Computed values

At the r²SCAN level, OsIrAlSi<sub>3</sub> (space group Aea2) shows a density of 9.42 g/cm³, an energy above competing phases of 22 meV/atom and a cohesive energy of 6.09 eV/atom.
According to Boltzmann equation in r²SCAN+rVV10, AgCuSiTe3 (space group Cc) (temperature: 300) has a mean lattice thermal conductivity at 300 K by the Boltzmann equation in r2SCAN of 1.69 W/(m K), a lattice thermal conductivity in its worst direction at 300 K by the Boltzmann equation in r2SCAN of 1.62 W/(m K), a ratio of the best direction's lattice thermal conductivity to the worst's at 300 K by the Boltzmann equation in r2SCAN of 1.12, a mean width of the phonons, as a share of their frequency, at 300 K by the Boltzmann equation in r2SCAN of 3.04 % and a share of the lattice thermal conductivity that is tunnelling between modes at 300 K by the Boltzmann equation in r2SCAN of 6.32 %.
According to r²SCAN, the (130) facet of Ni<sub>2</sub>GaO<sub>4</sub> (space group Imma) has a surface energy of 1.39 J/m².
At the r²SCAN+U level, KNi2CoO6 (space group C2/m) shows a bulk modulus of 76 GPa.